Simulation summary

Q: What does PBEsol+DMFT give for Ag substituting for Ni in FePt2Ni (space group P4/mmm) (1 in 8)?
A: The largest lasting moment of a d shell in the paramagnet is 2.790 μB and the largest instantaneous moment of a d shell is 2.955 μB.

Q: What does PBEsol+DMFT give for a (001)-oriented orthorhombic MnBiSe$_{2}$Br surface (space group Pnma) (film thickness 12.7 Å) (remark: not the ground state)?
A: The largest lasting moment of a d shell in the paramagnet is 4.840 μB and the largest instantaneous moment of a d shell is 4.857 μB.

Task: estimate the PBEsol+DMFT result for a neutral Zr vacancy in ZrNbTe4 (space group C2/m) (36-atom cell).
Answer: largest lasting moment of a d shell in the paramagnet 0.231 μB and largest instantaneous moment of a d shell 1.772 μB

Q: What does PBEsol+DMFT give for Nb substituting for Si in orthorhombic BeSiN2 (space group Pna21) (1 in 8)?
A: The largest lasting moment of a d shell in the paramagnet is 0.883 μB and the largest instantaneous moment of a d shell is 1.610 μB.